First-principles data

r²SCAN+D4 run on LiB20N20 (No. 2) finished: bulk modulus = 145 GPa
DFT (r2SCAN) run on Pd2NiSi3 (No. 62) finished: bulk modulus = 170 GPa